r2SCAN ΔSCF predicts that an O atom (neighbours Zn at 1.93 Å (which has 4 O), Zn at 1.97 Å (4 O), Zn at 2.00 Å (4 O), Zn at 2.01 Å (5 O); 3.9 Å from the defect) at an O vacancy holding one H (charge -1; as H on metal; the missing O was bonded to 1 In, 2 Ga and 1 Zn; nearest metals Ga at 1.8 Å, In at 2.5 Å, Ga at 2.5 Å, Zn at 2.7 Å and Zn at 2.9 Å) in reduced-density amorphous InGaZnO4 (ρ = 5.53 g cm⁻³) (remark: not checked against measurements; a learned potential made the glass; it may ionize in a larger cell; metals trap two of the electrons, and in HSE06 such forms are almost never as stable as charge +1; includes a lasting rearrangement of the glass; without the cell's charged background, about 0.2 eV higher per unit of positive charge) has an O 1s BE shift vs. mean O BE of the defect-free film of -0.46 eV. r2SCAN on r2SCAN+rVV10 geometries gives the reaction Si-O + NH3 → Si-NH2 + H-O of one molecule with one Si-O bond in ordinary-density a-SiO2 constructed with a bond-switching algorithm (one bond selected for low E_TS, r = 1.63 Å, CN(attacked Si) = 4 O, CN(leaving O) = 2 Si, θ(Si–O–Si) = 133°) (remark: barely checked against measurements; the glass is a bond-switching model; other bonds change too; probably about 0.2 eV too low, to judge by coupled cluster on molecules; includes the molecule's move from another atom, where it may react more easily) an activation energy E_a from the lowest-energy pre-reaction state at the bond of 1.13 eV. ωB97X-D3(BJ) predicts that gaseous RhF5 (name: rhodium pentafluoride) has a net atomic charge of rhodium in the Hirshfeld scheme of 0.99 e, a lowest Hirshfeld partial charge on any F atom of -0.25 e, a most positive F net atomic charge by Hirshfeld partitioning of -0.13 e, a Rh Hirshfeld spin population of 1.26, a lowest Hirshfeld spin population (N_α − N_β) on one F atom of 0.07 and a maximum Hirshfeld spin population on a single F atom of 0.22. rev-vdW-DF2//r2SCAN+rVV10 predicts that HfI4 adsorbed on a full inhibitor layer of (dimethylamino)trimethylsilane (bound by SiMe3(NMe2) + H* → SiC3H9* + C2H7N; 2.5 per nm²), less one molecule per cell, on OH-terminated amorphous HfO2 (6.7 OH nm⁻²) (lateral cell area: 1.19 nm²) (remark: not checked against measurements; includes a rearrangement of the surface; it binds more strongly between the inhibitors; one patch of a glass that a learned potential made) has an adsorption energy for molecular (undissociated) adsorption, negative if favourable of -0.95 eV. RPBE//r2SCAN+rVV10 predicts that an inhibitor layer of benzenethiol (bound by PhSH → C6H5* + S* + ½ H2) on W (110), bare (lateral cell area: 1.48 nm²) (remark: r2SCAN+rVV10 missed its lab check on layers' densities and losses; the first product reacted further; this form may be reached only by further steps) has a number of molecules per unit area at saturation (until sites run out or further molecules gain over 2.0 eV less than the first) of 2.0 molecules per nm². a mean-field microkinetic model on r2SCAN+rVV10//rev-vdW-DF2 (worse than guessing on published processes) predicts that (MeCp)Ir(COD)/O2 thermal ALD of Ir on Ir(111) with an extra H2 step at the end of every cycle (doses: 10 Pa for 2 s then 100 Pa for 10 s then 100 Pa for 10 s, with 5 s purges, cod: 1,5-cyclooctadiene) (remark: this model missed its lab check; the model has no sink for the precursor's carbon, so any that stays limits growth; no sign that the precursor is stable) has an ALD window upper limit (scan range 50–400 °C) of 400 °C. hybrid DFT (HSE06) predicts that oxygen vacancy in amorphous In–Zn–O (In:Zn = 1:1) (mean across sites, E_F at CBM, reservoir ½O2) (remark: a learned potential made the glass; not checked against measurements; some of its traps are shallow in r2SCAN, and may ionise in a larger cell) has a ΔE_f (charge 0) of 3.14 eV. DFT (r2SCAN) predicts that an O atom (bonded to 3 Ga; 2.76 Å from the defect) at an O vacancy holding one H (charge +1; as H on metal; the missing O was bonded to 3 Ga; nearest metals Ga at 1.7 Å, Ga at 2.0 Å, Ga at 2.0 Å, Ga at 2.9 Å and Ga at 3.1 Å) in amorphous Ga2O3 (remark: such values missed their lab check; a learned potential made the glass) has a ¹⁷O quadrupolar coupling constant C_Q of 3.52 MHz and an asymmetry parameter η of the electric field gradient tensor of 0.58. DFT (LDA) predicts that wurtzite-structure AlN containing 16.7 at.% magnesium and 8.33 at.% tantalum relative to total cations ((0001) growth plane, -2% biaxial strain, disorder represented by a single quasi-random Al36Mg8Ta4N48 supercell) (remark: not checked against measurements) has a lattice constant a of 3.100 Å and a c-axis lattice parameter of 5.067 Å. HSE06 ΔSCF on r2SCAN+rVV10 geometries gives an F atom (bonded to 2 Ti of the surface) of reacted F2 (split into 2 × F (on Ti)) on bare anatase TiO2(101) (coverage 0.86 per nm²) (remark: its lab check passed, but had no case like this; other products may be lower) a F 1s BE (vs. E_vac of the adsorbate-free surface, one-point calibration to experiment) of 690.28 eV. ωB97M-V/SMD//B3LYP-D4 gives the intermediate in the aqueous oxidation of the Si-Si bond of Si(SiH3)(PH2)(OH)-SiH3 (a cluster model of silicon with phosphorus) by H2O2 (3 further explicit waters, etchant at 1 mol/L, multistep oxidation; at this point: adduct) a Wiberg index of the scissile Si–Si bond to the leaving group of 0.79, an intrinsic atomic orbital partial charge on the central silicon atom of 0.78 e and a charge of the departing Si atom in the intrinsic atomic orbital basis of 0.27 e. hybrid DFT (HSE06) predicts that N_O in amorphous In-Ga oxide (In:Ga = 3:1) (mean over 3 sites with 3 In around the defect's anion, Fermi level at the conduction band minimum, against ½N2 and ½O2) (remark: a learned potential made the glass; not checked against measurements, and a related check on crystals missed; a single hole may be bound too weakly) has a ΔE_f (charge 0) of 4.65 eV. G0W0 from r2SCAN + r2SCAN relaxation energies predicts that interstitial Mo in wurtzite BeO in P63mc (remark: a lower state may be missing; less sure for a partly filled d or f shell; the host's gap may be too narrow; not converged with the cell's size; not checked against measurements) has a (+/0) defect level above the top of the valence band of 7.08 eV and a (0/2-) defect level above the top of the valence band of 9.18 eV. HSE06 on r2SCAN+rVV10 geometries predicts that an α-PbO2-type TiO2 supercell of 8 formula units with 1 Ti replaced by Gd and another 1 by Ta (relaxed to zero stress, lowest-energy configuration sampled) (remark: the same calculation in r2SCAN+rVV10 missed its lab check; the α-PbO2-type cell is partly reconstructed; these methods wrongly put other TiO2 phases below rutile; the α-PbO2-type cell's phonons weren't tested) has an E_rel (rutile reference) of -66.4 meV per formula unit. ωB97M-V//ωB97X-D3(BJ) gives Cl⁺ elimination from SiOCl⁺ in vacuum to yield SiO (remark: not checked against measurements) a 0 K dissociation energy of 5.48 eV. scalar-relativistic Hartree-Fock gives the isolated neutral Al–Cu diatomic system (lowest-energy state found, zero impact parameter, as a function of c.m. collision energy) (remark: not checked against measurements) a r_min at 1 eV of 1.937 Å, a r_min at 3 eV of 1.704 Å, a r_min at 10 eV of 1.404 Å, a r_min at 30 eV of 1.134 Å, a r_min at 100 eV of 0.881 Å and a r_min at 300 eV of 0.671 Å. ωB97X-D3(BJ) predicts that the transition state of the gas-phase protolysis MoO2Cl2 + (CH3)3CNH2 → MoO2((CH3)3CNH)Cl + HCl (along the singlet reaction coordinate) has a distance between the Mo and Cl atoms of the bond being broken of 3.16 Å, a Mo–Cl Mayer BO (bond being broken) of 0.26, a distance between the H and N atoms of the bond being broken of 1.42 Å, a H–N Mayer BO (bond being broken) of 0.24, a r(Mo–N) for the bond being formed of 2.01 Å and a Mo–N Mayer bond order (forming bond) of 0.79. transition-state theory on CCSD(T)//PBE0-D3(BJ) gives the gas-phase reaction GeH3(OEt) → GeH3(OH) + C2H4 (remark: not checked against measurements) a common logarithm of the unimolecular rate coefficient in the high-pressure limit (s⁻¹), 200 °C of -15.8, a common logarithm of the unimolecular rate coefficient in the high-pressure limit (s⁻¹), 300 °C of -10.6 and a common logarithm of the unimolecular rate coefficient in the high-pressure limit (s⁻¹), 400 °C of -7.0. hybrid DFT (HSE06) predicts that In on Si's site next to interstitial Fe in diamond cubic Si in Fd-3m (charge 0, spin 3/2, about C2v symmetry, nucleus: Si with 3 Si at 2.33 to 2.34 Å, 1 Fe at 2.45 Å and 1 In at 2.62 Å, 2.45 Å from the atom with the most spin, mean of 2 alike) (remark: the isotropic part lacks core polarization) has a weakest principal silicon-29 hyperfine coupling of 0.81 MHz, a middle principal silicon-29 HFC value by magnitude of -2.39 MHz and a silicon-29 hyperfine interaction along the principal axis of strongest coupling of 3.94 MHz. r2SCAN+rVV10 predicts that the reaction P=O + NH3 → P(NH2)-OH of one molecule with one P=O bond in phosphorus-doped oxide (PSG) with 1 P per 8 Si (Si32P4O74 cell) (at one 1.46 Å bond picked as typical, with the attacked P bonded to O at 1.46, O at 1.55, O at 1.57 and O at 1.57 Å, and the double bond's O to 1 P, in the product) (remark: the glass is a bond-switching model) has a partial charge of the attacked phosphorus from Bader analysis of 3.74 e, a Bader charge of the double-bond O of -1.40 e, a Bader charge on the N atom of the molecule of -1.59 e and a Bader charge on the transferred H atom of 0.63 e. CCSD(T)//ωB97X-D3(BJ) gives the MoFCl + F⁺ + 2e⁻ channel in the electron ionization of gas-phase MoF2Cl (remark: not checked against measurements) a reaction threshold energy from thermochemistry at 0 K of 22.64 eV. ωB97M-V/SMD//B3LYP-D4 gives the intermediate in the aqueous cleavage of the Ge-O bond of GeH2(GeH3)-OH (a cluster model of germanium) by H2O2 (keeping its O-O bond) (3 further explicit waters, etchant at 1 mol/L, associative path; at this point: adduct) a Ge-O Wiberg bond order (bond to the leaving group) of 0.48, an intrinsic atomic orbital partial charge on the central germanium atom of 0.68 e and a charge of the departing O atom in the intrinsic atomic orbital basis of -0.90 e. rev-vdW-DF2 predicts that SiH3OC(CH3)(CHC(CH3)(O)) adsorbed on Ru/Si-terminated CsCl-type RuSi(110) (remark: this method missed its lab check on binding energies; a lower, chelated state may have been missed) has a harmonic free energy of adsorption at 10 Pa and 200 °C of -0.66 eV, a harmonic free energy of adsorption at 10 Pa and 300 °C of -0.33 eV and a harmonic free energy of adsorption at 10 Pa and 400 °C of 0.01 eV. scalar-relativistic MP2 predicts that the isolated neutral Ar–Ba diatomic system (lowest electronic state found, relative to the separated-atom limit) (remark: not checked against measurements) has a V(r = 1.5 Å) of 34.78 eV, a V(r = 1.6 Å) of 25.11 eV, a V(r = 1.8 Å) of 13.21 eV, a V(r = 2 Å) of 6.897 eV, a V(r = 2.2 Å) of 3.549 eV and a V(r = 2.4 Å) of 1.819 eV.